First-principles data

formula; case; method; remark; surface energy (mean of both faces, relative to the crystal and free NH3 at 0 K) [J/m²]; energy relative to the bulk monoclinic (P21/c) phase and free NH3 at 0 K [meV per cation]; energy of the crystal that it was cut from relative to the bulk monoclinic (P21/c) phase [meV per cation]; energy change from the bare film (per NH3 taken up, negative if favorable) [eV]
free-standing Hf0.5Zr0.5O2 slab (parent phase: polar orthorhombic Pca21, orientation: (010), cation layers: 6); c as the polar axis, Hf layers alternating with Zr layers, each surface carrying 1 adsorbed NH3 per 27 Å²; r²SCAN on r²SCAN+rVV10 geometries; not checked against measurements; 1.0; 342.7; 54.6; -1.523